orthorhombic YCu3Ga2 (Cmmm), neutral Va_Y, simulation box of 36 atoms; DFT-LDA; average DOS within approximately ±0.4 eV of the Fermi level 0.393 states/eV per atom
monoclinic Au3GaAl2 (P21/m), neutral Ga_i, simulation box of 24 atoms; DFT (PBEsol); average DOS within approximately ±0.4 eV of the Fermi level 0.229 states/eV per atom
cubic CaLaPt4 (F-43m), neutral Ca_La, simulation box of 24 atoms; DFT (PBEsol); average DOS within approximately ±0.4 eV of the Fermi level 0.603 states/eV per atom
rhombohedral Lu8C3N (R-3m); DFT (PBEsol); average DOS within approximately ±0.4 eV of the Fermi level 0.635 states/eV per atom
SnTe3 (P4/mmm); SOGGA11; average DOS within approximately ±0.4 eV of the Fermi level 0.502 states/eV per atom
Sc5BiTe4 (Immm); r2SCAN meta-GGA; average DOS within approximately ±0.4 eV of the Fermi level 0.724 states/eV per atom
Hf3ZrTiN5 (R3m), S substituting for N (site 2 of 5), 1 in 20; r2SCAN meta-GGA; average DOS within approximately ±0.4 eV of the Fermi level 0.328 states/eV per atom
cubic NbO (Pm-3m), Pb_Nb, on 1 of 12 sublattice sites; v2-sregTM; average DOS within approximately ±0.4 eV of the Fermi level 0.389 states/eV per atom
monoclinic Ti8C3N4 (C2/m), neutral Va_N (site 2 of 3), simulation box of 30 atoms; HISS; average DOS within approximately ±0.4 eV of the Fermi level 0.357 states/eV per atom
Au14AgAl (P4/mmm), neutral Au vacancy (site 1 of 5), 32-atom cell; r2SCAN meta-GGA; average DOS within approximately ±0.4 eV of the Fermi level 0.285 states/eV per atom
monoclinic Ba3CuIn (C2/m), neutral Va_Cu, simulation box of 30 atoms; HISS; average DOS within approximately ±0.4 eV of the Fermi level 0.843 states/eV per atom
tetragonal ordered BaMg0.5Zn1.5Ga2 (P-4m2), neutral Va_Zn (5-fold site), simulation box of 30 atoms; DFT-LDA; average DOS within approximately ±0.4 eV of the Fermi level 0.541 states/eV per atom
tetragonal Ta2CrPd9 (P4/mmm); r2SCAN meta-GGA; average DOS within approximately ±0.4 eV of the Fermi level 0.386 states/eV per atom; electron spin polarization in an energy window around EF 40.93 %; maximum atom-resolved spin moment 3.821 Bohr magnetons
orthorhombic HfV6Ga6 (Immm), neutral Va_V (site 1 of 2), simulation box of 26 atoms; r2SCAN meta-GGA; average DOS within approximately ±0.4 eV of the Fermi level 0.805 states/eV per atom
rhombohedral BaSn4Sb2 (R-3m); HSE03+SOC (remark: doubtful); average DOS within approximately ±0.4 eV of the Fermi level 0.506 states/eV per atom
monoclinic Ti5FeN6 (C2/m), neutral Va_N (site 2 of 2), simulation box of 36 atoms; HSE06 hybrid DFT (remark: not the ground state); average DOS within approximately ±0.4 eV of the Fermi level 0.261 states/eV per atom; electron spin polarization in an energy window around EF -4.16 %; M_tot per cell 12.84 Bohr magnetons; maximum atom-resolved spin moment 3.537 Bohr magnetons
LaAuGa2Al4 (P4/mmm), Hg substituting for Au, 25% Hg; HSEsol; average DOS within approximately ±0.4 eV of the Fermi level 0.215 states/eV per atom
orthorhombic Ti3SnN (Cmcm), W_Ti (15-fold site), on 1 of 18 sublattice sites; DFT (PBEsol); average DOS within approximately ±0.4 eV of the Fermi level 0.628 states/eV per atom
Fe5Ga3 (Cmmm), Ru substituting for Fe (site 3 of 3), 1 in 20; r2SCAN meta-GGA (remark: doubtful: it relaxed to a cell whose proportions differ from the given one's by over 8%); average DOS within approximately ±0.4 eV of the Fermi level 0.499 states/eV per atom; electron spin polarization in an energy window around EF -33.36 %; M_tot per cell 50.83 Bohr magnetons; maximum atom-resolved spin moment 2.840 Bohr magnetons
orthorhombic Sc4As3Te (Cmmm), I_Te, on 1 of 4 sublattice sites; rev-vdW-DF2; average DOS within approximately ±0.4 eV of the Fermi level 0.352 states/eV per atom
paramontroseite VO2; LDA+U; average DOS within approximately ±0.4 eV of the Fermi level 0.389 states/eV per atom; electron spin polarization in an energy window around EF 100 %; maximum atom-resolved spin moment 1.142 Bohr magnetons
PdPt3Ge2 (Pmc21); DFT-LDA; average DOS within approximately ±0.4 eV of the Fermi level 0.206 states/eV per atom
monoclinic W5MoIr5Cu (Pm), neutral Ir_W (site 3 of 5), simulation box of 24 atoms; SOGGA; average DOS within approximately ±0.4 eV of the Fermi level 0.618 states/eV per atom
hcp Cu (P63/mmc), In_Cu, biaxial ε∥ = +1.5% on (0001), doping level 1/36; rSCAN (remark: doubtful); average DOS within approximately ±0.4 eV of the Fermi level 0.321 states/eV per atom